Calculated properties

Compound; Space group; Case; Theory; Remark; Result
Ti4NbCo5; P4/mmm; -1.6% biaxial strain in the (100) plane; rMS-RPBEl; doubtful; "density of states within about 0.2 eV of the Fermi energy 0.743 states/eV per atom; near-EF spin polarization 31.76 %; largest on-site spin moment 1.130 Bohr magnetons"
NiBiNO; P4/nmm; at 12 GPa; HSEsol; -; density of states within about 0.2 eV of the Fermi energy 0.126 states/eV per atom